Formula	Symmetry	Case	Method	Lattice constant a [Å]	Lattice constant b [Å]	Lattice constant c [Å]	Density [g/cm³]	Mean distance to the nearest neighbour [Å]	Shortest distance from Sn to its first shell of neighbours [Å]
triclinic Ag4O8SiSnZn2	P1	-0.8% biaxial strain parallel to (100)	hybrid DFT (HSE06)	5.625	5.634	7.122	6.159	1.954	1.944